First-principles data

Formula & Symmetry & Functional & Remark & Result \\
\hline
ThCr2Si2-type YIr₂Si₂ & - & GGA-PBEsol & - & ρ(300 K) 17.7 μΩ·cm \\
TiSiC2 & R3m & PET-OMat-S (machine-learned potential) & without LO-TO splitting & maximum zone-center phonon frequency (no LO-TO splitting) 733 cm-1 \\